Simulation summary

Task: estimate the r2SCAN with HSE06 band edges result for erbium incorporated on the tantalum sublattice (Er_Ta) in Aurivillius-phase Bi2O9SrTa2 (space group No. 36) (remark: the host's gap is unsure; the carriers probably lie mostly on the host's atoms; 4f levels left out).
Answer: (0/-2) charge transition level above the VBM 1.04 eV and (0/-2) charge transition level below the CBM 2.72 eV

Task: estimate the PBE0-D3(BJ) on r2SCAN+rVV10 geometries result for the reaction Ga-O + HCl → Ga-Cl + H-O of one molecule with one Ga-O bond in amorphous Ga2O3 (at one 2.03 Å bond picked for a low transition state, with the attacked Ga bonded to 5 O, and the leaving O to 4 Ga at angles of 92°, 94° and 138° to the bond) (remark: the same calculation in r2SCAN+rVV10 missed its lab check on reaction energies; a learned potential made the glass; other bonds change too; the search is unsure in glasses with a metal; the molecule splits at another bond first).
Answer: reaction energy relative to the gas-phase molecule and the pristine glass (negative = exothermic) -0.18 eV

Task: estimate the harmonic transition-state theory on r2SCAN+rVV10//rev-vdW-DF2 result for the reaction Ru(CH2CHCHCH2)(PhEt)* → Ru(CH2CHCHCH2)* + PhEt* on Ru(0001) precovered with 10.1 H per nm² (1.59 nm² cell, PhEt: ethylbenzene) (remark: the same calculation in rev-vdW-DF2 missed its lab check on clean surfaces' barriers; an adsorbate's ring lies on the surface, and has nearly left its metal; the search may have missed a lower arrangement of the layer; may be too fast, as any rise to the separated fragments isn't counted).
Answer: lg(k_fwd/s⁻¹) at 200 °C 11.4, lg(k_fwd/s⁻¹) at 300 °C 11.8 and lg(k_fwd/s⁻¹) at 400 °C 12.1

Q: What does RPBE on rescaled rev-vdW-DF2 geometries give for O adsorbed on Al/Ru-terminated RuAl(110) (O at 1.3 at./nm², strongest binding site) (remark: the same calculation in rev-vdW-DF2 missed its lab check on pure metals)?
A: The ΔE_O = E(O*) − E(*) − [E(H2O, gas) − E(H2, gas)] is -0.41 eV.